Relaxed structures from a DFT study of interstitial O near the interface of amorphous HfO2 on amorphous InGa3Zn2O8

They can include metastable forms and reference structures, such as a clean host or a free molecule. Learned potentials proposed many of the starting structures, and made any amorphous part.

A periodic cell (Ga30Hf40In10O161Zn20, charge -2), relaxed in r2SCAN:
261
Lattice="11 0 0 0 11 0 0 0 25.96" pbc="T T T"
Zn 6.997 5.358 0.025
O 6.311 8.594 0.174
O 2.012 1.517 0.45
O 4.514 0.037 0.59
Ga 1.832 9.345 0.567
Zn 3.923 1.963 0.687
Ga 0.847 4.429 0.689
O 4.466 5.885 0.665
O 0.416 8.187 0.861
O 3.513 8.546 0.896
O 10.466 5.752 0.98
In 9.007 2.575 1.083
Zn 6.572 0.824 1.438
In 9.98 10.267 1.458
O 1.985 5.564 1.81
O 7.116 5.553 1.896
Zn 7.201 8.268 1.883
O 1.183 10.466 1.914
Ga 4.417 9.816 2.09
Ga 1.402 1.41 2.211
Ga 0.673 6.852 2.243
O 8.965 7.608 2.23
O 7.954 10.233 2.2
O 10.136 1.207 2.342
O 7.084 2.531 2.272
O 0.888 3.295 2.294
O 3.365 2.071 2.529
In 3.647 6.714 2.53
Ga 8.873 5.735 2.583
O 9.338 3.931 2.77
Zn 6.058 4.174 2.806
Zn 2.757 3.85 2.902
O 5.302 8.138 2.911
O 5.668 0.047 2.962
O 1.909 7.967 3.022
O 4.358 4.833 3.534
O 10.751 6.062 3.648
O 3.37 10.166 3.565
Ga 1.547 9.675 3.707
Ga 0.097 4.196 3.799
Zn 4.174 0.945 3.899
O 10.472 9.679 3.857
Ga 7.172 10.591 3.931
Zn 8.187 2.828 3.97
O 1.316 0.874 4.129
O 8.35 6.102 4.418
In 9.345 7.958 4.391
In 10.269 0.753 4.489
O 1.835 4.122 4.726
Ga 5.708 8.061 4.72
O 7.361 8.908 4.67
O 8.2 0.934 4.869
O 6.686 3.707 4.882
O 3.26 6.745 4.912
O 10.228 3.017 5.022
Ga 3.385 4.977 5.277
O 3.873 1.959 5.455
O 5.952 0.062 5.636
Ga 7.249 5.304 5.564
O 1.612 9.295 5.583
O 5.887 6.507 5.654
In 1.999 1.412 6.047
Zn 5.268 3.014 6.119
Ga 2.744 7.993 6.078
O 4.581 8.672 6.244
O 9.78 7.998 6.46
O 10.936 0.422 6.606
Ga 7.338 0.784 6.615
Zn 0.074 9.389 6.742
Ga 10.572 3.511 6.767
O 4.22 4.541 6.889
Ga 4.761 10.421 6.867
O 10.593 5.277 7.199
O 1.209 2.849 7.312
O 7.955 5.215 7.283
O 3.081 0.017 7.354
O 6.492 2.233 7.42
Zn 5.602 7.24 7.378
Ga 9.165 6.661 7.558
O 9.334 2.491 7.699
O 2.098 7.463 7.736
O 8.427 10.759 7.727
Ga 9.947 0.774 8.186
O 7.392 7.66 8.183
Zn 0.963 5.935 8.268
O 5.888 10.485 8.332
In 7.759 3.562 8.623
O 0.483 9.811 8.686
Ga 4.252 4.635 8.804
Ga 7.471 9.436 8.78
O 4.576 6.639 8.893
Ga 2.28 10.34 8.871
Zn 5.515 1.46 9.055
Zn 1.797 2.663 9.051
O 3.838 2.825 9.153
O 10.218 6.918 9.201
Ga 2.884 7.388 9.465
O 6.066 4.591 9.579
O 2.39 5.452 9.6
O 3.521 9.174 9.598
O 2 0.779 9.96
O 7.183 2.018 10.022
Ga 10.745 8.707 10.003
O 9.921 0.993 10.055
In 6.363 6.645 10.13
O 8.951 9.337 10.092
O 8.862 4.163 10.45
O 6.422 8.882 10.405
O 1.368 7.836 10.609
O 4.895 0.661 10.707
Ga 9.566 5.874 10.65
O 1.113 3.142 10.759
Ga 4.86 9.853 10.756
Ga 8.299 0.917 10.993
Zn 0.523 0.456 11.123
O 8.157 6.875 11.146
In 3.401 1.976 11.189
Ga 1.837 4.792 11.42
Zn 7.179 3.468 11.486
Ga 7.948 8.813 11.643
O 3.55 4.023 11.666
O 10.975 5.339 11.681
O 5.122 6.695 11.833
O 0.091 9.612 11.84
In 10.239 3.135 11.993
O 7.673 10.671 12.191
O 8.312 2.098 12.471
Ga 4.737 5.081 12.501
Ga 1.134 8.041 12.491
O 4.554 9.372 12.463
O 10.986 1.294 12.805
O 2.106 6.324 12.826
O 2.833 0.949 12.909
O 6.201 4.085 12.948
Zn 5.716 8.017 13.231
O 1.29 3.741 13.318
O 7.612 8.235 13.339
O 10.586 7.421 13.405
Zn 10.357 10.421 13.445
Zn 3.449 10.224 13.672
O 9.697 4.181 13.79
Hf 0.216 5.523 13.866
Hf 7.378 0.792 14.078
Hf 1.567 1.964 14.081
O 2.102 8.623 14.052
O 4.27 5.25 14.34
Zn 8.911 7.482 14.55
O 5.693 2.002 14.69
Hf 3.139 6.914 14.719
O 8.899 10.677 14.709
Hf 5.676 3.993 15.037
O 4.882 7.927 14.973
O 0.487 10.769 15.047
O 8.436 2.127 15.314
O 6.097 10.602 15.279
O 1.611 5.664 15.372
O 3.017 2.47 15.483
O 3.261 10.593 15.544
O 7.26 5.049 15.553
O 10.012 5.958 15.589
O 0.385 2.18 15.725
Hf 9.072 4.097 15.79
Hf 9.91 0.846 16.095
Hf 4.569 0.997 16.131
O 7.888 7.906 16.139
Hf 1.513 9.442 16.153
Hf 6.093 8.853 16.465
O 2.641 7.66 16.606
O 10.933 8.105 16.701
O 5.343 3.89 17.012
O 10.889 4.112 17.032
Hf 1.773 2.995 17.148
Hf 0.63 6.204 17.101
O 10.026 10.377 17.491
O 5.897 1.191 17.631
O 5.397 7.16 17.558
O 8.367 4.253 17.685
Hf 6.763 5.599 17.814
Hf 9.06 8.475 17.755
O 9.447 1.828 17.869
O 3.427 1.867 17.882
O 4.859 9.694 17.939
O 7.408 9.66 17.939
O 2.079 10.096 17.872
O 2.104 4.827 18.029
O 0.954 1.785 18.519
Hf 3.582 8.067 18.471
O 8.155 6.813 18.66
Hf 5.202 2.824 18.843
Hf 9.986 3.626 18.894
O 10.656 5.745 18.89
O 1.548 7.502 18.996
Hf 9.996 0.419 19.247
Hf 2.601 0.486 19.318
Hf 6.324 10.92 19.261
O 5.974 4.755 19.406
O 10.017 8.402 19.552
O 3.73 6.456 19.718
O 6.841 2.079 19.84
O 4.551 0.92 19.969
Hf 1.676 5.623 19.965
O 3.172 9.409 20.085
O 0.695 10.765 20.128
O 8.299 10.784 20.118
O 8.738 4.479 20.223
O 0.618 3.903 20.331
O 9.768 2.065 20.49
O 4.088 3.452 20.453
Hf 9.373 6.426 20.456
Hf 0.828 8.773 20.591
O 6.074 9.703 20.937
O 2.264 1.652 21.035
Hf 4.614 5.317 21.247
Hf 7.538 3.238 21.346
O 0.288 6.758 21.289
O 7.972 7.582 21.309
Hf 0.46 2.268 21.575
O 2.526 5.586 21.797
Hf 8.135 9.536 21.752
Hf 4.29 9.014 21.859
O 10.217 9.403 21.919
Hf 4.033 2.031 22.04
O 6.519 4.861 21.985
O 5.224 7.145 22.036
O 2.171 8.421 22.167
O 4.049 10.942 22.438
O 6.051 2.184 22.488
O 9.002 5.553 22.482
O 0.482 0.767 23.036
O 4.133 4.035 22.971
Hf 7.195 6.564 22.974
O 8.451 2.822 23.098
O 0.228 3.339 23.213
Hf 1.488 6.757 23.156
O 8.596 10.705 23.411
O 7.187 8.604 23.465
O 3.002 1.702 23.89
Hf 10.585 10.184 23.888
Hf 9.578 4.357 24.047
O 4.354 8.957 23.977
O 0.191 8.216 24.087
O 5.935 0.304 24.383
Hf 6.824 2.185 24.408
O 0.099 5.763 24.378
O 3.061 6.508 24.408
O 5.803 5.996 24.507
Hf 3.811 10.882 24.48
Hf 0.985 1.912 24.766
O 8.429 6.291 24.822
Hf 3.934 4.598 24.861
Hf 7.363 9.961 24.942
O 1.965 10.139 24.898
O 7.98 3.709 25.409
O 2.167 3.918 25.423
Hf 4.678 7.527 25.378
O 10.651 0.473 25.496
O 5.192 2.995 25.473
Hf 10.107 7.244 25.495
O 9.217 9.218 25.604
O 10.587 3.249 25.732
O 7.8 0.997 25.885

A periodic cell (Ga30Hf40In10O161Zn20, charge -2), relaxed in r2SCAN:
261
Lattice="11 0 0 0 11 0 0 0 25.96" pbc="T T T"
O 6.223 8.522 0.102
O 4.89 3.39 0.282
O 1.939 1.556 0.518
Ga 1.782 9.376 0.531
O 4.59 0.076 0.686
Ga 0.751 4.419 0.706
O 4.352 5.988 0.66
Zn 3.813 1.932 0.861
O 10.403 5.778 0.937
O 0.313 8.247 0.873
O 3.448 8.601 0.876
In 8.958 2.542 1.003
Zn 6.527 0.769 1.398
In 9.941 10.191 1.434
O 7.809 10.052 1.455
O 7.073 5.505 1.618
O 1.869 5.573 1.794
Zn 7.078 8.148 1.835
O 1.147 10.459 1.912
Zn 5.682 4.16 1.993
O 6.978 2.528 2.098
Ga 4.412 9.784 2.116
Ga 0.539 6.852 2.235
O 8.856 7.562 2.224
O 10.068 1.156 2.297
Ga 1.274 1.403 2.251
O 0.791 3.306 2.329
Ga 8.723 5.677 2.507
In 3.518 6.753 2.461
O 3.173 2.02 2.688
O 9.218 3.885 2.738
Zn 2.671 3.857 2.947
O 5.245 8.095 2.855
O 5.701 0.025 3.071
O 1.782 7.931 3.054
O 4.321 4.863 3.424
O 10.608 6.052 3.638
O 3.344 10.091 3.584
Ga 1.476 9.67 3.682
Zn 7.849 2.878 3.791
Ga 0.018 4.22 3.819
O 10.299 9.648 3.778
Zn 4.07 0.889 3.938
O 1.201 0.76 4.147
O 8.138 6.043 4.316
In 9.202 7.891 4.349
In 10.139 0.745 4.433
Ga 6.866 10.61 4.386
O 7.194 8.845 4.626
O 1.81 4.336 4.723
Ga 5.517 7.897 4.691
O 8.109 0.965 4.863
O 3.455 6.914 4.86
O 10.264 2.974 4.999
O 6.671 3.517 5.145
Ga 3.436 5.095 5.201
O 3.765 1.773 5.575
Ga 7.174 5.199 5.561
O 1.544 9.286 5.563
O 5.856 6.443 5.734
O 6.013 0.165 5.946
In 1.876 1.18 6.095
Ga 2.767 8.074 6.084
Zn 5.09 2.946 6.193
O 4.597 8.719 6.302
O 9.727 7.897 6.401
O 10.796 0.292 6.557
Ga 7.498 1.115 6.72
Zn 10.995 9.292 6.714
Ga 10.472 3.409 6.754
O 4.098 4.545 6.864
Ga 4.768 10.428 7.048
O 10.535 5.144 7.287
O 7.924 5.203 7.284
O 1.006 2.591 7.368
Zn 5.635 7.281 7.411
O 3.016 10.883 7.404
O 9.09 2.322 7.519
O 6.335 2.291 7.573
Ga 9.113 6.628 7.576
O 2.09 7.441 7.7
O 8.321 10.772 7.792
Ga 9.932 0.663 8.19
Zn 0.954 5.906 8.213
O 7.401 7.664 8.216
O 5.756 10.392 8.599
In 7.703 3.593 8.651
O 0.422 9.786 8.673
Ga 4.223 4.653 8.787
Ga 7.447 9.434 8.839
O 4.57 6.649 8.896
Ga 2.224 10.277 8.938
Zn 1.802 2.651 9.028
Zn 5.49 1.493 9.166
O 3.792 2.848 9.155
O 10.208 6.907 9.173
Ga 2.869 7.364 9.455
O 6.027 4.603 9.601
O 2.382 5.444 9.576
O 3.469 9.139 9.674
O 1.984 0.755 9.966
O 9.931 1.013 10.023
Ga 10.725 8.672 10.009
O 7.204 2.023 10.063
O 8.96 9.331 10.122
In 6.347 6.636 10.175
O 8.887 4.147 10.414
O 6.449 8.833 10.476
Ga 9.583 5.858 10.634
O 1.334 7.798 10.598
Ga 4.895 9.883 10.7
O 4.872 0.708 10.799
O 1.15 3.127 10.759
Ga 8.331 0.914 11.007
Zn 0.51 0.437 11.118
In 3.332 1.987 11.215
O 8.177 6.845 11.155
Ga 1.855 4.792 11.403
Zn 7.212 3.45 11.51
O 3.561 4.026 11.681
O 10.996 5.326 11.663
Ga 7.979 8.786 11.677
O 5.101 6.695 11.864
O 0.112 9.598 11.851
In 10.264 3.145 11.996
O 7.719 10.658 12.203
O 4.604 9.405 12.433
O 8.339 2.095 12.484
Ga 4.744 5.074 12.525
Ga 1.156 8.028 12.487
O 10.95 1.277 12.774
O 2.137 6.309 12.816
O 2.776 0.909 12.905
O 6.254 4.132 12.941
Zn 5.731 8.046 13.214
O 1.283 3.705 13.308
O 10.613 7.401 13.399
O 7.638 8.208 13.367
Zn 10.388 10.404 13.455
Zn 3.466 10.214 13.634
O 9.706 4.213 13.771
Hf 0.27 5.511 13.859
O 2.131 8.612 14.043
Hf 7.404 0.767 14.079
Hf 1.509 1.907 14.083
O 4.337 5.237 14.378
Zn 8.934 7.398 14.547
O 5.707 2.009 14.661
Hf 3.195 6.915 14.719
O 8.947 10.658 14.712
Hf 5.805 4.007 15.018
O 4.937 7.921 14.977
O 0.594 10.875 15.033
O 8.423 2.108 15.315
O 6.141 10.59 15.266
O 1.684 5.651 15.365
O 2.964 2.382 15.467
O 3.343 10.535 15.53
O 7.397 5.022 15.565
O 10.102 5.928 15.597
O 0.249 2.32 15.656
Hf 9.229 4.016 15.8
Hf 9.933 0.851 16.089
Hf 4.595 0.995 16.088
O 7.948 7.865 16.149
Hf 1.571 9.48 16.161
Hf 6.16 8.835 16.456
O 2.706 7.677 16.608
O 0.003 8.108 16.674
O 5.413 3.921 16.989
Hf 1.829 3.036 17.111
O 0.004 4.15 17.074
Hf 0.712 6.224 17.091
O 10.151 10.368 17.447
O 5.923 1.168 17.576
O 5.482 7.122 17.559
O 8.508 4.256 17.675
Hf 9.14 8.489 17.727
Hf 6.905 5.569 17.77
O 9.502 1.811 17.851
O 3.495 1.929 17.862
O 7.504 9.694 17.891
O 2.13 10.171 17.855
O 2.21 4.853 18.023
O 4.947 9.637 17.957
O 1.039 1.812 18.454
Hf 3.698 8.02 18.469
O 8.252 6.833 18.654
Hf 5.269 2.811 18.788
Hf 10.107 3.615 18.904
O 10.759 5.793 18.897
O 1.655 7.531 18.986
Hf 10.049 0.372 19.235
Hf 6.39 10.927 19.239
Hf 2.667 0.543 19.303
O 6.282 4.612 19.379
O 10.112 8.496 19.537
O 6.916 2.035 19.736
O 3.819 6.411 19.745
O 4.612 0.925 19.915
Hf 1.736 5.633 19.943
O 3.218 9.421 20.061
O 8.349 10.788 20.118
O 8.892 4.513 20.225
O 0.773 10.809 20.161
O 0.723 3.912 20.315
O 9.944 2.038 20.372
Hf 9.427 6.508 20.446
O 4.328 3.497 20.517
Hf 0.95 8.798 20.537
O 2.384 1.74 21.029
O 6.107 9.777 20.956
Hf 7.434 3.421 21.115
O 0.356 6.82 21.256
O 8.004 7.693 21.284
Hf 4.586 5.375 21.402
Hf 0.54 2.258 21.558
O 2.544 5.546 21.808
Hf 8.138 9.632 21.827
Hf 4.316 9.097 21.859
O 6.526 4.974 21.998
O 10.196 9.478 22.026
Hf 4.126 2.093 22.103
O 5.235 7.241 22.054
O 2.225 8.442 22.132
O 6.181 2.172 22.408
O 9.041 5.696 22.416
O 4.086 0.021 22.466
O 8.695 2.881 22.649
O 0.599 0.806 23.033
Hf 7.231 6.684 22.967
O 4.193 4.015 23.072
Hf 1.514 6.776 23.129
O 0.325 3.363 23.183
O 8.501 0.026 23.419
O 7.286 8.695 23.523
Hf 7.466 1.751 23.93
Hf 9.622 4.358 23.853
Hf 10.776 10.181 23.913
O 3.129 1.766 24.011
O 4.284 8.996 23.961
O 0.406 8.226 24.13
O 0.095 5.777 24.278
O 5.997 0.269 24.407
O 3.035 6.477 24.391
O 5.791 6.035 24.472
Hf 3.922 10.927 24.515
Hf 1.021 1.956 24.778
O 8.458 6.292 24.754
O 1.954 10.255 24.896
O 7.985 3.558 25.006
Hf 3.842 4.579 24.979
Hf 7.427 9.949 25.208
Hf 4.637 7.517 25.314
O 9.35 9.193 25.318
O 2.031 3.936 25.396
Hf 10.145 7.226 25.397
O 10.644 0.52 25.458
O 10.521 3.275 25.689
Zn 7.072 5.192 25.715
O 7.869 1.036 25.849

A periodic cell (Ga30Hf40In10O161Zn20, net moment 2 μB), relaxed in r2SCAN:
261
Lattice="11 0 0 0 11 0 0 0 25.96" pbc="T T T"
O 7.786 1.151 0.079
O 3.26 3.702 0.17
O 6.179 8.594 0.19
Ga 1.714 9.418 0.504
O 1.759 1.762 0.649
O 4.476 0.091 0.708
In 9.527 2.252 0.798
O 4.539 6.015 0.843
O 0.212 8.314 0.831
Ga 1.519 3.913 0.904
O 3.339 8.554 0.891
Zn 3.841 2.02 1.018
O 9.92 6.053 0.977
O 7.897 10.325 1.276
Zn 6.307 0.946 1.351
O 1.718 5.679 1.435
O 7.161 5.636 1.532
Zn 6.896 7.608 1.759
Zn 5.442 4.637 1.944
In 9.911 9.845 1.863
O 5.766 2.719 2.017
O 1.227 10.353 2.022
Ga 0.356 6.748 2.079
Ga 4.421 9.705 2.11
O 10.222 0.976 2.336
Ga 1.301 1.255 2.393
O 8.781 3.47 2.418
Ga 8.837 5.339 2.435
O 8.664 8.134 2.355
In 3.291 6.697 2.483
O 1.003 3.25 2.619
O 3.169 1.68 2.774
O 5.175 7.982 2.837
O 5.761 10.925 3.016
O 1.534 7.768 3.116
Zn 7.195 2.927 3.337
O 4.173 4.895 3.519
O 10.504 5.774 3.479
O 3.409 9.865 3.686
Zn 3.023 3.265 3.784
Ga 1.486 9.548 3.783
Ga 0.377 4.264 4.049
O 10.29 9.631 4.017
Zn 4.127 0.641 4.092
O 8.056 5.973 4.12
O 1.187 0.656 4.261
In 8.979 7.893 4.409
Ga 6.817 10.526 4.438
In 10.106 0.85 4.503
Ga 5.32 7.873 4.701
O 7.012 8.778 4.841
O 8.057 0.853 4.879
O 3.422 7.069 4.876
O 10.374 3.024 5.012
O 6.571 3.457 5.047
O 1.955 4.476 5.005
Ga 3.634 5.297 5.347
O 3.609 1.991 5.398
Ga 7.155 5.128 5.445
O 5.748 6.319 5.647
O 1.549 9.298 5.668
O 5.823 0.221 5.889
In 1.846 1.12 6.177
Zn 5.039 2.922 6.24
Ga 2.749 8.103 6.239
O 9.684 7.827 6.378
O 4.59 8.641 6.46
O 10.754 0.301 6.594
Ga 7.445 1.098 6.685
Zn 10.884 9.301 6.659
Ga 10.457 3.387 6.799
O 4.165 4.561 6.965
Ga 4.797 10.348 7.135
O 7.882 5.178 7.178
O 0.993 2.569 7.413
O 10.501 5.113 7.359
Zn 5.691 7.13 7.394
O 3.068 10.934 7.441
O 9.049 2.313 7.496
O 6.311 2.281 7.554
Ga 9.097 6.579 7.591
O 8.281 10.745 7.748
O 2.08 7.366 7.77
Ga 9.869 0.658 8.202
O 7.404 7.612 8.229
Zn 0.931 5.86 8.303
In 7.69 3.601 8.626
O 0.424 9.757 8.648
O 5.803 10.413 8.639
Ga 7.457 9.4 8.846
Ga 4.223 4.647 8.881
O 4.587 6.623 8.93
Ga 2.206 10.271 8.947
Zn 1.79 2.65 9.069
Zn 5.482 1.501 9.187
O 3.793 2.834 9.186
O 10.2 6.902 9.187
Ga 2.882 7.346 9.507
O 2.386 5.43 9.647
O 3.487 9.136 9.628
O 6.054 4.588 9.665
O 1.972 0.738 9.987
O 9.903 1.009 10.022
O 7.195 2.038 10.043
Ga 10.726 8.673 10.002
O 8.955 9.325 10.106
In 6.345 6.641 10.22
O 8.878 4.16 10.392
O 6.447 8.825 10.49
O 1.338 7.816 10.62
Ga 9.573 5.865 10.652
Ga 4.89 9.878 10.698
O 4.882 0.7 10.825
O 1.138 3.113 10.794
Ga 8.305 0.942 11.009
Zn 0.483 0.453 11.13
In 3.33 1.966 11.235
O 8.178 6.857 11.191
Zn 7.173 3.498 11.472
Ga 1.847 4.763 11.467
O 3.567 4.003 11.712
O 10.97 5.314 11.693
Ga 7.981 8.806 11.684
O 5.061 6.695 11.874
O 0.076 9.607 11.858
In 10.229 3.166 12.019
O 7.736 10.678 12.21
O 4.548 9.378 12.414
O 8.298 2.134 12.481
Ga 4.739 5.07 12.543
Ga 1.127 8.043 12.499
O 10.922 1.302 12.789
O 2.115 6.316 12.841
O 2.758 0.911 12.925
O 6.285 4.184 12.963
Zn 5.708 8.056 13.202
O 1.278 3.728 13.321
O 10.59 7.403 13.411
O 7.608 8.239 13.374
Zn 10.34 10.431 13.449
Zn 3.453 10.216 13.628
O 9.7 4.208 13.835
Hf 0.247 5.52 13.884
Hf 7.396 0.827 14.071
Hf 1.5 1.924 14.09
O 2.099 8.624 14.055
O 4.329 5.245 14.395
Zn 8.917 7.425 14.528
O 5.699 2.056 14.667
Hf 3.177 6.918 14.709
O 8.917 10.708 14.729
Hf 5.816 4.045 15.023
O 4.91 7.946 14.968
O 0.551 10.892 15.032
O 6.108 10.631 15.228
O 8.409 2.162 15.338
O 1.671 5.652 15.384
O 2.964 2.413 15.464
O 3.31 10.561 15.522
O 7.391 5.083 15.622
O 10.091 5.96 15.633
O 0.283 2.325 15.7
Hf 9.193 4.071 15.854
Hf 9.917 0.897 16.094
Hf 4.576 1.014 16.068
O 7.937 7.906 16.129
Hf 1.552 9.499 16.119
Hf 6.151 8.886 16.402
O 2.678 7.686 16.593
O 10.986 8.149 16.665
O 5.425 3.995 17.008
Hf 1.816 3.061 17.115
O 10.973 4.171 17.108
Hf 0.708 6.263 17.087
O 5.484 7.201 17.547
O 10.112 10.424 17.466
O 5.924 1.222 17.553
Hf 9.126 8.546 17.683
O 3.49 1.921 17.837
O 8.472 4.312 17.773
Hf 6.865 5.647 17.792
O 7.487 9.748 17.85
O 9.504 1.873 17.871
O 4.922 9.723 17.898
O 2.096 10.143 17.858
O 2.189 4.868 18.033
Hf 3.678 8.093 18.415
O 1.044 1.871 18.514
O 8.249 6.911 18.655
Hf 5.268 2.863 18.754
Hf 10.098 3.673 18.94
O 10.764 5.815 18.916
O 1.643 7.555 18.966
Hf 9.976 0.417 19.245
Hf 2.664 0.552 19.25
Hf 6.363 10.955 19.181
O 6.133 4.767 19.432
O 10.125 8.538 19.507
O 6.919 2.128 19.711
O 3.821 6.48 19.654
O 4.621 0.955 19.918
Hf 1.735 5.65 19.943
O 3.209 9.462 20.043
O 8.281 10.825 20.123
O 0.71 10.864 20.157
O 8.867 4.638 20.309
O 9.844 2.098 20.423
O 4.182 3.479 20.381
O 0.704 3.929 20.384
Hf 9.475 6.646 20.391
Hf 0.991 8.838 20.475
O 6.061 9.732 20.867
O 2.394 1.648 21.013
Hf 7.523 3.348 21.193
Hf 4.675 5.35 21.155
O 0.395 6.912 21.26
O 8.026 7.696 21.356
Hf 0.567 2.16 21.493
O 2.625 5.665 21.749
Hf 4.31 9.082 21.849
Hf 7.993 9.687 21.844
Hf 4.167 2.043 21.974
O 6.559 4.945 21.999
O 5.216 7.195 22.026
O 10.044 9.474 22.002
O 2.259 8.521 22.105
O 9.178 5.577 22.32
O 6.21 2.151 22.366
O 4.172 10.992 22.465
O 8.65 2.94 22.827
O 4.158 3.982 22.841
O 0.572 0.662 22.934
Hf 7.133 6.697 22.919
Hf 1.64 6.862 23.117
O 0.483 3.196 23.199
O 7.053 8.716 23.495
O 8.411 10.978 23.472
Hf 10.508 10.2 23.821
O 3.151 1.759 23.949
Hf 9.907 4.263 23.93
O 4.191 8.983 24.018
O 0.491 8.361 24.139
Hf 7.245 2.057 24.168
O 0.178 5.853 24.178
O 3.134 6.357 24.408
O 5.972 0.375 24.508
O 5.826 6.116 24.536
O 8.5 6.218 24.509
Hf 3.952 10.951 24.512
Hf 1.129 1.72 24.702
Hf 4.335 4.57 24.695
O 5.979 3.426 24.985
O 1.953 10.551 25.047
O 9.219 9.076 25.171
Hf 7.382 9.976 25.15
O 10.469 0.72 25.328
O 8.563 3.506 25.262
Hf 10.121 7.253 25.281
Hf 4.587 7.542 25.399
O 0.111 3.453 25.684
Zn 7.271 4.995 25.661
